DFT results

When a 2D sheet of MoTaS<sub>2</sub>Se<sub>2</sub> [P2/m, #10] (3 monolayers) is calculated with N12, the density of electronic states g(E) within roughly 0.2 eV on either side of the Fermi level is 0.535 states/eV per atom. When the (010) surface of WCo5Pt6 [Cmmm] (5.7 Å film) is calculated with PET-OMat-S (machine-learned potential), the surface energy per unit area is 2.20 J m⁻².